{"formula": "orthorhombic ordered Mg0.25Cd0.25Zn0.5Se", "sg": "Pmm2", "case": "neutral selenium vacancy defect (VSe) (next to 2 Cd and 2 Zn), 32-atom cell, from the pure elements", "xc": "GGA-PBEsol", "E_form [eV]": 2.89}
{"formula": "monoclinic ordered Cd0.75Hg0.25Se", "sg": "Pm", "case": "neutral selenium vacancy defect (VSe) (site 3 of 4), 32-atom cell, from the pure elements", "xc": "SevenNet-l3i5+D3(BJ) (machine-learned potential)", "E_form [eV]": 1.87}
{"formula": "rhombohedral zinc monoxide (ZnO)", "sg": "R3m", "case": "neutral zinc vacancy defect (VZn) (site 2 of 3), 24-atom cell, O-rich", "xc": "HSE06 hybrid DFT", "remark": "doubtful: it includes the strain energy of another functional's geometry", "E_form [eV]": 3.72}
{"formula": "Mg2Pb5S4Se3", "sg": "R3m", "case": "neutral S-on-Se antisite (site 2 of 3), 42-atom cell, from the pure elements", "xc": "PET-OMAD-S (machine-learned potential)", "E_form [eV]": -0.16}
{"formula": "tetragonal Ti2Fe2IrRhAl2", "sg": "P-4m2", "case": "neutral titanium-on-rhodium antisite defect (TiRh), 32-atom cell, from the pure elements", "xc": "SevenNet-l3i5 (machine-learned potential)", "E_form [eV]": 1.83}
{"formula": "orthorhombic PdAu5In2", "sg": "Pbam", "case": "neutral gold vacancy defect (VAu) (site 3 of 3), 32-atom cell, from the pure elements", "xc": "PET-OMAD-S (machine-learned potential)", "E_form [eV]": 0.26}
{"formula": "Zn6S3Se2Te", "sg": "Cm", "case": "neutral Te interstitial, 36-atom cell, from the pure elements", "xc": "DFT-LDA", "remark": "doubtful: it includes the strain energy of another functional's geometry", "E_form [eV]": 2.48}
{"formula": "trigonal Ti3InS6", "sg": "P-3m1", "case": "neutral sulfur vacancy defect (VS) (site 2 of 3), 30-atom cell, from the pure elements", "xc": "r2SCAN meta-GGA", "remark": "doubtful: it includes the strain energy of another functional's geometry", "E_form [eV]": 2.28}
{"formula": "Sr3AuSn3", "sg": "P-1", "case": "neutral Sn vacancy (next to 1 Au and 1 Sn), 28-atom cell, from the pure elements", "xc": "GGA-PBEsol", "E_form [eV]": 1.92}
{"formula": "InAl4P4Sb", "sg": "R3m", "case": "neutral P vacancy (site 4 of 4), 40-atom cell, from the pure elements", "xc": "rev-vdW-DF2", "remark": "doubtful: it includes the strain energy of another functional's geometry", "E_form [eV]": 3.08}
{"formula": "monoclinic CdZn2O3", "sg": "Cc", "case": "neutral cadmium vacancy defect (VCd), 36-atom cell, from the pure elements", "xc": "vdW-DF", "remark": "doubtful: it includes the strain energy of another functional's geometry", "E_form [eV]": 4.74}
{"formula": "monoclinic Hf3Nb4C2N5", "sg": "Cm", "case": "neutral hafnium vacancy defect (VHf) (site 2 of 3), 42-atom cell, from the pure elements", "xc": "OFR2", "remark": "doubtful: it includes the strain energy of another functional's geometry", "E_form [eV]": 3.30}